gas-phase dissociative ionization e⁻ + ZrCp(NH2)2 → ZrCp(NH2)⁺ + NH2 + 2 e⁻ by ωB97M-V//ωB97X-D3(BJ) (remark: not checked against measurements) => Eth (thermochemical, 0 K) 10.01 eV
uncovered (111) face of copper, Al atom (bonded to 3 F, and to Cu of the surface) of intact adsorbed AlF3, coverage 1.14 × 10¹⁴ cm⁻² by r²SCAN+rVV10 => shortest Al–F bond length 1.65 Å, longest Al–F bond 1.69 Å, Al–Cu(surf) bond length 2.52 Å, vertical distance above the highest heavy atom of the adsorbate-free surface 2.2 Å
surface decomposition of MoOCl2* to MoOCl* + Cl* on the Si termination of Mo3Si(110) by harmonic transition-state theory on RPBE//rev-vdW-DF2 (remark: the saddle is mainly another motion than the bond's breaking) => base-10 logarithm of the forward reaction rate constant in s⁻¹ at 200 °C 10.6, base-10 logarithm of the forward reaction rate constant in s⁻¹ at 300 °C 11.0, base-10 logarithm of the forward reaction rate constant in s⁻¹ at 400 °C 11.2, lg(k_rev/s⁻¹) at 300 °C, site-normalised, unit coverages 8.5
amorphous SiO2 with 4.1 OH per nm², reaction O-[C6H15Si]* + Ru(EtCp)2 → O-Ru(EtCp)* + [C6H15Si]EtCp (Ru(EtCp)2 = bis(ethylcyclopentadienyl)ruthenium) at a full inhibitor layer of butyl(dimethylamino)dimethylsilane (bound by SiMe2(nBu)(NMe2) + H* → SiC6H15* + C2H7N; 2.1 per nm²), less one molecule per cell,, 1.45 nm² cell, gas at 10 Pa by transition-state theory on HSE06-D3(BJ)//r²SCAN+rVV10 (remark: not checked against measurements; a higher saddle may lie on the way; from a constrained structure, not a true saddle; one patch of a glass that a learned potential made; the slab has a lower form; with estimated vibrations) => lg(r_net / s⁻¹) per site, competing pathways excluded, T = 150 °C -41.1, lg(r_net / s⁻¹) per site, competing pathways excluded, T = 250 °C -33.7, lg(r_net / s⁻¹) per site, competing pathways excluded, T = 350 °C -28.7
amorphous InGaZnO4 with 6.9 OH per nm², surface O atom (bonded to H and 2 Zn, and to Al of the adsorbate; donating an H bond to O; 1.3 Å below the adsorbate-free surface's top heavy atom) beside reacted AlEt3 (split into C4H10Al (on O) and C2H5 (on Ga)), coverage 0.86 per nm² by PBEsol ΔSCF on r²SCAN+rVV10 geometries (remark: its lab check passed, but had no case like this; one small patch, and a learned potential made the glass; the surface is metastable, as it has a lower form; other products may be lower) => O 1s BE (vs. E_vac of the adsorbate-free surface, one-point calibration to experiment) 536.68 eV, O 1s BE shift from the substrate signal 2.03 eV
nitrogen on the oxygen site near the interface of a-HfO2 on a-InGaZn4O7, 6.7 Å into the a-InGaZn4O7 from interface 1 by HISS (remark: one site in one model; includes a wider rearrangement of the stack; the same calculation in HSE06 missed its lab check) => defect level (+3/+2) above EV of a-InGaZn4O7 1.73 eV, defect level (+2/+1) above EV of a-InGaZn4O7 2.18 eV, defect level (+2/0) above EV of a-InGaZn4O7 2.17 eV, defect level (+1/-1) above EV of a-InGaZn4O7 2.15 eV
the gas-phase dissociative electron attachment e⁻ + AlHFCl → AlFCl⁻ + H by B2GP-PLYP-D3(BJ)//ωB97X-D3(BJ) (remark: not checked against measurements) => Eth (thermochemical, 0 K) 1.42 eV
YPd2Ge (Pnma, no. 62), structure relaxed with r2SCAN, axes chosen so that a > b > c by r²SCAN + SOC + Boltzmann transport with a constant mean free path (remark: not checked against measurements) => orbital MR (B ⊥ I, Bλ = 100 T nm, three-axis average) 3.7 %, orbital MR (B ⊥ I, Bλ = 1000 T nm, three-axis average) 79 %, ordinary (orbital) longitudinal magnetoresistance averaged over three axes at a field–mean-free-path product of 100 T nm 0.83 %, ordinary (orbital) longitudinal magnetoresistance averaged over three axes at a field–mean-free-path product of 1000 T nm 12 %
vapor-phase abstraction reaction of ZrF4 with hydrogen atoms producing ZrF3 and HF by r²SCAN-D4//ωB97X-D3(BJ) (remark: the same calculation in ωB97M-V missed its lab check on activation energies; the saddle lies below the separated products) => enthalpy of activation at 298 K (doublet pathway, from separated reactants) 71.4 kJ mol⁻¹
the gas-phase dissociation Ge(NMe2)2⁺ → Ge(NMe2)⁺ + NMe2 by ωB97M-V//ωB97X-D3(BJ) (remark: not checked against measurements) => reaction energy for dissociation at 0 K 1.92 eV
polar orthorhombic (Pca21) ZrO2 with Sc on 6.25% of the cation sites and V on 6.25% of the cation sites, stress-free, one quasi-random Zr28Sc2V2O64 cell by r²SCAN+rVV10 => effective coordination number of O 3.1, mean bond distance of O to its bonded neighbours 2.101 Å
Fe–Y pair (neutral atoms, isolated), state: lowest found, energy reference: free atoms by scalar-relativistic MP2 (remark: not checked against measurements) => potential energy of interaction with the atoms 0.25 Å apart 10363.8 eV, potential energy of interaction with the atoms 0.3 Å apart 6849.7 eV, potential energy of interaction with the atoms 0.7 Å apart 528.8 eV, potential energy of interaction with the atoms 0.8 Å apart 293.1 eV, potential energy of interaction with the atoms 0.9 Å apart 166.2 eV, potential energy of interaction with the atoms 1 Å apart 96.05 eV
monoclinic hafnium oxide, C substituting for O adjacent to Sn substituting for Hf, charge +2, at a 3-fold site of O, C1 symmetry, local vibrational mode: the highest of 3 by PBEsol at r²SCAN's lattice (remark: its lab check passed, but had no case like this) => harm. freq. 1080 cm⁻¹
layer of atomic F on the Si-terminated tetragonal MoSi2(112) surface, 4.8 at./nm² of F by RPBE on rescaled rev-vdW-DF2 geometries (remark: the same calculation in rev-vdW-DF2 missed its lab check on pure metals) => mean adsorption energy per F atom (F taken from gaseous HF minus ½ H2, negative if exothermic) -1.43 eV
O-precovered Ru(0001) (θ = 0.25 ML, hcp hollows, 2×2 structure), reaction SiMe3(NMe2) → SiMe3* + NMe2* (SiMe3(NMe2) = (dimethylamino)trimethylsilane), lateral cell area: 1.01 nm² by optB88-vdW//r²SCAN+rVV10 (remark: not checked against measurements) => reaction energy with the products still adsorbed and the surface annealed, referenced to the separated reactants -1.94 eV
Cu3Au (Pm-3m), slip by 1/6[11-2] on (111), between atomic planes 2.22 Å apart, under 3% tensile strain along the plane's normal, counting the work against that constant stress by r2SCAN meta-GGA => magnitude of the slip vector 1.524 Å
perovskite-phase SrTiO3 with 2 niobium substituted for titanium and 1 strontium vacancy for every 8 formula units, lowest-energy config. found, stress = 0, SG P2, pseudocubic a ≤ b ≤ c by PBEsol on r²SCAN+rVV10 geometries (remark: not checked against measurements) => avg. Ti Born effective charge (BEC, aa component) 7.21 e, site-averaged b-axis Born effective charge of titanium 7.21 e, Born effective charge along c averaged over all Ti ions 6.62 e, avg. O Born effective charge (BEC, aa component) -3.19 e, site-averaged b-axis Born effective charge of oxygen -3.21 e, Born effective charge along c averaged over all O ions -3.08 e
rutile-phase TiO2 containing 1 Ga and 1 V in place of Ti atoms per 8 formula units, lowest-energy configuration found, relaxed to zero stress, space group P1, parent rutile axes with a ≤ b by DFT-LDA (remark: not checked against measurements) => length of lattice vector a 4.550 Å, lattice constant b 4.552 Å, lattice parameter c 2.911 Å, volume per formula unit 30.15 Å3, max. cell-angle deviation from 90° 0.6 degrees
3C-SiC (F-43m), B on C's site by DD-RSH-CAM (remark: a lower state may be missing; this method missed its lab check) => E(+/0) - E_VBM 0.36 eV, E_CBM - E(+/0) 2.08 eV, E(0/−) - E_VBM 0.85 eV, E_CBM - E(0/−) 1.60 eV; vs observed: SiC (3C, F-43m): defect level above the valence band = 0.3 eV (for B, acceptor, shallow level), defect level above the valence band = 0.7 eV (for B, acceptor)
gaseous GeF4(OMe2), name: (dimethyl ether)tetrafluorogermanium by ωB97M-V//ωB97X-D3(BJ) (remark: not checked against measurements) => IE_v 11.72 eV, first adiabatic ionization energy (cation fragmented but still loosely held together) 10.04 eV, EA (adiabatic, anion made up of loosely associated fragments) 1.29 eV, E(neutral) − E(anion) at the optimised anion geometry (weakly bound fragments) 3.96 eV
clean (110) facet of Mo, MoO2Cl2 adsorbed on a full inhibitor layer of N,N-dimethylaniline (bound by PhNMe2 → C8H10N* + ½ H2; 2.0 per nm²), lateral cell area: 1.54 nm² by rev-vdW-DF2//r²SCAN+rVV10 (remark: not checked against measurements) => molecular adsorption energy (negative if bound) -2.65 eV
isolated H2S molecule on unsupported graphene with a V6 pore (one hexagon removed) terminated by 6 H atoms, one per edge atom by transition-state theory on RPBE-D3(0) on r²SCAN+rVV10 geometries (remark: not checked against measurements; rough, by a factor of ten or more; no tunnelling) => log10 of the through-sheet barrier-crossing rate (s⁻¹ per pore, from the gas phase at 1 bar, 25 °C) -41.4, log10 of the through-sheet barrier-crossing rate (s⁻¹ per pore, from the gas phase at 1 bar, 400 °C) -16.1
NiSi2 (Fm-3m), free-standing 2.87 nm thick (100) film, 21 atomic layers, both faces Si-terminated by PBEsol on rescaled r²SCAN geometries (remark: not checked against measurements) => energy per atom relative to the bulk crystal at 0 K (excess atoms referenced to diamond-structure Si) 0.084 eV atom⁻¹, surface energy per nominal area at 0 K (excess atoms referenced to diamond-cubic Si) 1.49 J m-2
α-Al2O3 (R-3c), Y on Al's site, neutral by r2SCAN meta-GGA => off-centre shift of yttrium relative to the lattice site 0.32 Å
amorphous phase of In-Ga-Zn-O with 5:1:6 cation stoichiometry, O atom (bonded to 1 In and 2 Zn; to 2 In and 2 Zn without the defect; 3.02 Å from the defect) at an O vacancy holding two H (charge +2; as one H on metal and a hydroxyl; the missing O was bonded to 1 In, 1 Ga and 1 Zn; nearest metals Zn at 1.7 Å, Ga at 2.0 Å, In at 2.8 Å, Zn at 3.3 Å and Zn at 3.3 Å) by HSE06 on r²SCAN geometries (remark: such values missed their lab check; a learned potential made the glass) => ¹⁷O quadrupolar coupling constant C_Q 3.90 MHz
reaction TiO(OH)(g) + e⁻ → TiO⁻(g) + OH(g) by B2GP-PLYP-D3(BJ)//ωB97X-D3(BJ) (remark: not checked against measurements) => Eth (thermochemical, 0 K) 3.46 eV
borophosphosilicate glass with three B and two P to 14 Si (modelled as Si28B6P4O75), one CO molecule, at one cell's lowest site, centred 3.03 Å from the nearest atom of the undisturbed glass, closest contact O to O 2.83 Å, at rest by r²SCAN+rVV10 (remark: the glass is a bond-switching model) => harmonic wavenumber ν̃ of the highest-frequency guest mode in a rigid glass matrix 2190 cm⁻¹, harmonic wavenumber ν̃ of the 2nd highest guest mode in a rigid glass matrix 190 cm⁻¹, ω_harm of the guest (3rd highest mode, fixed host) 140 cm⁻¹, 4th highest guest harmonic frequency in the frozen-host approximation 120 cm⁻¹, 5th highest guest harmonic frequency in the frozen-host approximation 100 cm⁻¹, 6th highest guest harmonic frequency in the frozen-host approximation 90 cm⁻¹
AlSb (F-43m), Cl on Sb's site by HSE06 hybrid DFT => highest stable charge state 2 e
O at a subsurface interstitial site of W(110), 1.8 oxygen atoms per nm², in the most stable of the sites lying 2.15 to 4.3 Å under the surface by rev-vdW-DF2 => z(O) − z(top atoms of clean surface) -3.63 Å, O–W nearest-neighbour distance 1.96 Å, Bader net atomic charge Q(O) -1.25 e
wurtzite AlN with Be on 16.7% of the cation sites and Sn on 16.7% of the cation sites, stress-free, one quasi-random Al32Be8Sn8N48 cell by r²SCAN+rVV10 => mean Z* of Al normal to the c axis 2.56 e, average Born effective charge of Al along the c axis 2.70 e, mean Z* of Be normal to the c axis 1.83 e, average Born effective charge of Be along the c axis 1.89 e, mean Z* of Sn normal to the c axis 3.18 e, average Born effective charge of Sn along the c axis 3.60 e
one Cu atom on free-standing graphene with a single C vacancy under 6% biaxial tensile strain, adsorbed state, 71-atom supercell of the sheet by r²SCAN+rVV10 => work function on the side with the atom 4.68 eV
surface step SiHOC(CH3)(CHC(CH3)(O))* → SiOC(CH3)(CHC(CH3)(O))* + H* on the Co/Si-terminated CoSi(100) surface by harmonic transition-state theory on optB88-vdW//rev-vdW-DF2 (remark: the same calculation in rev-vdW-DF2 missed its lab check on barriers) => base-10 logarithm of the forward reaction rate constant in s⁻¹ at 200 °C 9.4, base-10 logarithm of the forward reaction rate constant in s⁻¹ at 300 °C 10.2, base-10 logarithm of the forward reaction rate constant in s⁻¹ at 400 °C 10.7, lg(k_rev/s⁻¹) at 300 °C, site-normalised, unit coverages 11.9